When TaNbSn4 (I422) (+3% biaxial strain in the (110) plane) is calculated with DFT (r2SCAN), the strain normal to the (110) plane is -1.715 %.

When K$_2$GaH$_5$ (P4/mmm, #123) is calculated with DFT (r2SCAN), the energy of formation is -0.18 eV per atom.